Calculated properties

According to r2SCAN+rVV10, methylsilane adsorbed on adsorbate-free Ge(100) with p(2×2) dimer buckling (simulation cell cross-section 1.28 nm²) has a d_min(H_molecule–Ge_surface) of 1.92 Å and a largest Si-H bond stretch on adsorption of 4 %.
According to CCSD(T)//ωB97X-D3(BJ), the gas-phase dissociation GaH(OEt) → Ga(OEt) + H (remark: not checked against measurements) has a 0 K bond dissociation energy of 1.02 eV.
According to HSE06 ΔSCF on r2SCAN+rVV10 geometries, an O atom (in C2H4O2; bonded to H and C) of reacted acetic acid (inserted into a surface Si-Si bond) on Si(100)-(2×1) with the dangling bond of every dimer atom saturated by one F (adsorbed at a surface density of 0.85 × 10¹⁴ per cm²) (remark: other products may be lower) has an O 1s BE (vs. E_vac of the adsorbate-free surface, one-point calibration to experiment) of 539.19 eV.
According to harmonic transition-state theory on r2SCAN+rVV10//rev-vdW-DF2, Hacac* → acac* + H* on the Mo(321) surface (Hacac: acetylacetone (enol), acac: acetylacetonate) (remark: the same calculation in rev-vdW-DF2 missed its lab check on barriers) has a log10 of the forward rate coefficient in s⁻¹ at 200 °C of 8.7, a log10 of the forward rate coefficient in s⁻¹ at 300 °C of 9.4, a log10 of the forward rate coefficient in s⁻¹ at 400 °C of 9.9, a log10 of the backward rate constant in site⁻¹ s⁻¹ at 300 °C and unit coverages of -3.3 and a log10 of the reaction probability per gas-surface collision at 300 °C of 0.0.
According to r2SCAN+rVV10, a C atom (in C6H18N3Si; bonded to 3 H and N; C-N 1.45 Å) of reacted SiH(NMe2)3 (split into C6H18N3Si (on Ru) and H (on Ru)) on bare Ru(0001) (coverage 0.99 per nm²) (remark: other products may be lower) has a smallest bonded C–H distance of 1.09 Å, a distance from C to its farthest bonded H neighbor of 1.10 Å and a Δz above the uppermost heavy atom of the adsorbate-free surface of 3.7 Å.
At the rev-vdW-DF2 level, TiF₃ on Al-terminated gamma-TiAl(110) shows a ΔZPE of adsorption of 0.03 eV, a total net Bader charge summed over the adsorbate atoms of -1.45 e, an adsorbate-induced work function change, one adsorbate per 1.37 nm² of 0.12 eV and an upper end of the adsorbate's harmonic vibrational spectrum of 474 1/cm.
At the ωB97M-V with measured sublimation enthalpies and rev-vdW-DF2's formation energy of the solid level, the reaction 3 Ir(acac)3(g) + 1/2 Si2Cl6(g) + 15 H2(g) → Ir3Si(s) + 9 CH3CHCH2(g) + 9 CH2CO(g) + 3 HCl(g) + 9 H2O(g) (acac: acetylacetonate) (remark: this method missed its lab check) shows a ΔH_rxn(298 K) of 8.12 eV.
According to r2SCAN meta-GGA, CaCdSn (P6̄2m, hexagonal) (relaxed using the r2SCAN functional) has a resistivity–mean free path product for transport along a, constant-λ approximation of 115 ×10⁻¹⁶ Ω m², a ρ₀λ product along c (constant mean free path approximation) of 164 ×10⁻¹⁶ Ω m² and a resistivity × mean free path (constant MFP, based on direction-averaged conductivity) of 127 ×10⁻¹⁶ Ω m².
At the r2SCAN+rVV10 level, ZrCl₄ on an isolated monolayer of WSe₂ (non-dissociative adsorption, θ = 0.66 nm⁻²) (remark: not checked against measurements) shows a ΔE_ads (negative means binding) of -0.46 eV.
According to RPBE ΔSCF on r2SCAN+rVV10 geometries, a C atom (bonded to H, 2 C and Co; one of 5 alike) of intact adsorbed CoCp2 on uncovered (111) face of iridium (adsorbed at a surface density of 0.98 × 10¹⁴ per cm²) (remark: not checked against measurements; partly dissociated, with a bond stretched by over 18%) has a C 1s binding energy shift relative to C bonded to 4 H in gas-phase CH₄, with the work function of the adsorbate-free surface added of -1.44 eV.
According to ωB97X-D3(BJ), gaseous PH (name: phosphorus monohydride) has a net Hirshfeld charge on the P atom of 0.01 e, a net Hirshfeld charge on the H atom of -0.01 e, a P Hirshfeld spin population of 1.93 and a H Hirshfeld spin population of 0.07.
According to r2SCAN on r2SCAN+rVV10 geometries, the reaction Ge-O + H2O → Ge-OH + H-O of one molecule with one Ge-O bond in GeO₂ with an amorphous structure (attack at Ge 4-fold coordinated by O, leaving O 2-fold coordinated by Ge with a 114° bond angle, one 1.77 Å bond chosen for low TS and product energies) (remark: not checked against measurements; a learned potential made the glass) has an energy of the molecular precursor state relative to the gas-phase molecule plus the empty glass of -0.43 eV.